DFT results

Q: What does r2SCAN meta-GGA give for RbBa3Zr4O12 [Im-3m]?
A: The calculated band gap is 0.00 eV.